Calculated properties

compound	case	functional	remark	absolute IR intensity A per cell (E-field perpendicular to the surface) [km/mol]
hydroxylated α-cristobalite SiO2(101) (single silanols, 4.9 OH/nm²)	band of the C-C stretch of CH bonded to two C and Ru (mixed with the bend of CH bonded to two C and Ru; the higher in wavenumber of 2 such; 2 modes per cell) at the reacting site before the step O-Ru(C5H5)* + H2O → O-Ru(OH)* + CpH (earlier: RuCp2 binds at O-H and loses Cp as CpH), 1.6 nm² per periodic cell	r2SCAN+rVV10	not checked against measurements	0.6
β-Si3N4(0001) (NH2: 6.0 nm⁻², NH: 6.0 nm⁻²)	band of the antisymmetric Si-N stretch of N bonded to two C and Si (mixed with the symmetric N-C stretch of CH3 bonded to N; one mode per cell) at the reacting site after the step N-H* + SiMe2(NMe2)2 → N-SiMe(NMe2)2* + CH4, 1.5 nm² per periodic cell	rev-vdW-DF2	not checked against measurements; the product may have lower forms	0.4
otherwise hydrogen-terminated Si(111) surface	band of the bend of SiH bonded to three Si (4 modes per cell) at the reacting site after the step SiHCl3(g) → SiHCl2* + Cl* (at two neighbouring top atoms (bare Si and bare Si)), 1.2 nm² per periodic cell	rev-vdW-DF2	not checked against measurements; the product may have lower forms	0.1
OH-covered monoclinic HfO2(-111) (2.3 terminal OH nm⁻², 2.3 bridging OH nm⁻²)	band of the bend of OH bonded to two Hf (the highest in wavenumber of 6 such; one mode per cell) at the reacting site after the step O-H* + TaCl5 → O-TaCl4* + HCl, 1.3 nm² per periodic cell	r2SCAN+rVV10	not checked against measurements; the product may have lower forms	1.3